Simulation summary

ordered TiSSe₀.₅Te₀.₅ in Pm, monoclinic | r2SCAN+SOC | electronic density of states near the Fermi level (within about 0.2 eV) 0.588 states/eV per atom
As8Te3 in R-3m | rev-vdW-DF2 | cell volume per atom 24.4 Å^3/atom
NiCo₂Rh in Pmm2, orthorhombic, (001) biaxial strain, ε = +1.5% | LDA | μ_orb of the most magnetic element 0.081 μB | strain-induced change in total energy 6.906 meV per atom | direction-averaged in-plane stress σip (positive for tension) 6.704 GPa
ferroelectric lithium metatantalate, +2.25% shear deformation between [0001] and [112̄0] | r2SCAN | strain-induced change in total energy 1.580 meV per atom | shearing stress (τ) 2.218 GPa
La3RuGa2Zn3 in P-62m | SOGGA | enthalpy of formation -0.38 eV/atom
NiLuP₂ in Cmmm, orthorhombic | PBE | unit-cell parameter a 5.419 Å | lattice constant b 17.86 Å | c lattice constant 7.517 Å
ZnAuNi₂ in P4/mmm, tetragonal, at a pressure of 2.5 GPa | PBEsol | electronic density of states near the Fermi level (within about 0.2 eV) 0.956 states/eV per atom | average vF 2.713 10⁵ m/s | DOS spin polarization near EF -40.04 % | largest atomic spin magnetic moment 0.237 μB
Si3Ge5O16 in P1, at 3 GPa | PBEsol+D3 | theoretical band gap 3.88 eV
Al₂BN₂As in P3m1, trigonal | r2SCAN | electronic density of states near the Fermi level (within about 0.4 eV) 0.095 states/eV per atom
CS₁₄ in R3̄m, rhombohedral, (0001) biaxial strain, ε = +3% | rVV10 | hole effective mass (harmonic mean over directions) 2.682 m₀ | strain-induced change in total energy 3.055 meV per atom | direction-averaged in-plane stress σip (positive for tension) 0.596 GPa
PdWV₆ in I4/mmm, tetragonal | PBEsol | electronic density of states near the Fermi level (within about 0.2 eV) 0.803 states/eV per atom | G_Hill 86.99 GPa | isotropic Young's modulus in the Voigt–Reuss–Hill (VRH) scheme 230.9 GPa | C11 336.5 GPa | C12 172.7 GPa | C13 159.4 GPa
In₄AuCoSr₂ in Amm2, orthorhombic | vdW-DF-cx | electronic density of states near the Fermi level (within about 0.2 eV) 0.628 states/eV per atom
PtNiPdSi₂ in Pmc2₁, orthorhombic, (100) biaxial strain, ε = +2.4% | SevenNet-0 (machine-learned potential) (remark: doubtful: it relaxed to a cell whose proportions differ from the given one's by over 8%) | strain-induced change in total energy 11.01 meV per atom | direction-averaged in-plane stress σip (positive for tension) 5.750 GPa
SnFeMn in Pnma, orthorhombic | N12 (remark: doubtful: it includes the strain energy of another functional's geometry) | enthalpy of formation 0.00 eV/atom
Pd₅Pt₂Fe₇ in P4/mmm, tetragonal, same cell size and shape as Fe₇Pt₂Ni₅ | PBEsol | average distance from each atom to its closest neighbor 2.535 Å | average distance from the Pd site to its 12 nearest neighbors 2.544 Å
Ba4WSnO8 in P4/mmm | r2SCAN | cell volume per atom 16.0 Å^3/atom